Computed values

cubic La<sub>3</sub>GaO in Pm-3m, #221, (111)-oriented surface, O-terminated, with La<sub>3</sub>Ga beneath by r2SCAN+rVV10 -> work function φ 3.43 eV
orthorhombic LaGaOS<sub>2</sub> in Pbcm, #57, (111)-oriented surface, GaS<sub>2</sub>-terminated, with O beneath by r2SCAN -> γ<sub>surf</sub> 0.64 J m⁻²
CaLa2Se3 in P-3m1, (10-12) surface, ending in CaLa2Se3 over CaLa2Se3 by r2SCAN+rVV10 -> outward shift δz of outer La atoms with respect to mid-slab -0.15 angstrom, outward shift δz of outer Ca atoms with respect to mid-slab -0.14 angstrom
MgCdTe2 in P-4m2, (112) surface, ending in MgCdTe2 over MgCdTe2 by r2SCAN+rVV10 -> outward shift δz of outer Te atoms with respect to mid-slab 0.22 angstrom, outward shift δz of outer Mg atoms with respect to mid-slab -0.55 angstrom, outward shift δz of outer Cd atoms with respect to mid-slab -0.59 angstrom
GaP, Vac<sub>P</sub> defect by DD-RSH-CAM (remark: further charges may be stable) -> transition level ε(1+/0) measured from the VBM 1.35 eV, donor ionization energy (1+/0) 0.97 eV, acceptor ionization energy (0/1-) 1.50 eV, transition level ε(0/1-) measured down from the CBM 0.82 eV, transition level ε(1-/2-) measured from the VBM 1.80 eV, transition level ε(1-/2-) measured down from the CBM 0.53 eV
orthorhombic Sr<sub>2</sub>Si in Pnma, #62, C<sub>Si</sub> defect by DD-RSH-CAM -> transition level ε(1+/0) measured from the VBM 0.65 eV, donor ionization energy (1+/0) 0.11 eV
rhombohedral InGeSe in R-3m, #166, Cl<sub>Se</sub> defect by HSE06 -> transition level ε(1+/0) measured from the VBM 0.74 eV, donor ionization energy (1+/0) 0.01 eV
tetragonal ScHf<sub>2</sub>Fe<sub>3</sub> in P4/mmm, #123, (101)-oriented surface, HfFe-terminated, with ScFe beneath by r2SCAN -> work function φ 3.39 eV